First-principles data

Q³ α-cristobalite SiO2(101) surface (4.9 SiOH nm⁻²), band of the bend of OH bonded to Si (mixed with the motion of the slab's own bonds; the lower in wavenumber of 2 such; one mode per cell) at the reacting site before the step O-SiH2I* + H2O → O-SiH2(OH)* + HI (earlier: SiH2I2 binds at O-H and loses I as HI), 1.6 nm² cell / PBEsol (remark: not checked against measurements; less sure, as it couples to atoms that were held; rough, from few k-points) / sum of the two in-plane components of the infrared intensity per cell 250 km/mol
clean 2×1-reconstructed Si(001) surface, band of the scissor of SiH2 bonded to Si (mixed with the scissor of SiH2 bonded to Ge and Si; one mode per cell) at the reacting site after the step Si2H6(g) → Si2H5* + H* (at the two atoms of one dimer (bare Si and bare Ge)), 2.4 nm² cell / r²SCAN+rVV10 (remark: not checked against measurements; this method's intensities are noisy on Si and Ge, and weak ones by twofold or more; the product may have lower forms) / integrated IR absorption intensity per cell, polarised along the surface normal 0.1 km/mol
(110)-oriented germanium with hydrogen surface termination outside the reaction site, band of the bend of GeH bonded to three Ge (6 modes per cell) at the reacting site after the step H2S(g) → SH* + H* (at two bonded surface atoms (bare Ge and bare Ge)), 1.4 nm² cell / r²SCAN+rVV10 (remark: not checked against measurements; this method's intensities are noisy on Si and Ge, and weak ones by twofold or more; the product may have lower forms) / integrated IR absorption intensity per cell, polarised along the surface normal 4.5 km/mol
hydroxylated alpha-Al2O3 (0001) carrying 15.3 × 10¹⁴ bridging OH/cm², band of the bend of OH bonded to two Al (the 4th highest in wavenumber of 5 such; one mode per cell) at the reacting site after the step O-H* + MoCl5 → O-MoCl4* + HCl, 1.4 nm² cell / r²SCAN+rVV10 (remark: not checked against measurements; the product may have lower forms) / integrated IR absorption intensity per cell, polarised along the surface normal 37 km/mol
(0001) face of beta-Si3N4 carrying 6.0 NH2 sites and 6.0 NH sites per nm², band of the rock of NH2 bonded to Si (2 modes per cell) at the reacting site before the step N-H* + SiMe2(NMe2)2 → N-SiMe(NMe2)2* + CH4, 1.5 nm² cell / PBEsol (remark: not checked against measurements; less sure, as it couples to atoms that were held) / integrated IR absorption intensity per cell, polarised along the surface normal 3.1 km/mol
aminated monoclinic HfO2(001), with 3.8 bridging NH2 and 3.8 bridging OH per nm², band of the O-H stretch of hydrogen-bonded OH bonded to two Hf (4 modes per cell), 1.1 nm² cell / rev-vdW-DF2 (remark: not checked against measurements) / integrated IR absorption intensity per cell, polarised along the surface normal 4.7 km/mol
bare Mo(110), band of the twist of NH2 bonded to two Mo (one mode per cell) at the reacting site after the step NH3 → NH2* + H* (NH3 dissociates at a bond to H), 1.1 nm² cell / rev-vdW-DF2 (remark: not checked against measurements; the product may have lower forms) / integrated IR absorption intensity per cell, polarised along the surface normal 0.1 km/mol